Q: What does PBEsol+SOC give for Mn2GeBr6 [P-31m] (33% unlike-species pairs, P-31m ordering)?
A: The net moment is 1.11 μB per atom.

Task: estimate the HSE06 hybrid DFT result for a sheet of AmOBr (+2.25% biaxial strain in its plane).
Answer: largest spin moment on one atom 5.377 μB

Task: estimate the r2SCAN meta-GGA result for Mg2ZnAl [P21/m] (P21/m order with 100% unlike pairs).
Answer: volume 18.6 Å³ per atom

Task: estimate the PBEsol+DMFT result for Ti5Co3 [P4/mmm] (under an applied pressure of 9 GPa).
Answer: computed band gap 0.00 eV

Task: estimate the HSE06 hybrid DFT result for rubidium germanium chloride [R-3].
Answer: energy of formation -1.35 eV per atom

Task: estimate the HSE06@PBE result for NaNCO [R3m] (under an applied pressure of 4 GPa).
Answer: computed band gap 6.04 eV

Task: estimate the HSE06 hybrid DFT result for Cu2SO3 [P21/c] (-0.8% biaxial strain in the (010) plane).
Answer: computed smallest direct gap 3.364 eV and median energy of the optical transitions 8.389 eV

Task: estimate the r²SCAN+rVV10 result for HfWSe4 [P-3m1].
Answer: bulk modulus 39 GPa

Task: estimate the r2SCAN meta-GGA result for Ba3Sc4O9 [R-3] (remark: doubtful: it includes the strain energy of another functional's geometry).
Answer: energy of formation -3.56 eV per atom

Task: estimate the DFT (PBEsol) result for AlGeTaO6 [P42nm] (uniaxial strain ∥ [001]: +2%).
Answer: computed smallest direct gap 1.824 eV

Task: estimate the DFT (PBEsol) result for TaNbC2 [P-3m1].
Answer: volume 12.9 Å³ per atom

As measured, HgSe (F-43m) has an electron mass of 0.03 m_e (density-of-states).
Task: estimate the r²SCAN+rVV10 result for cinnabar-type mercury selenide.
Answer: mean electron mass 0.62 electron masses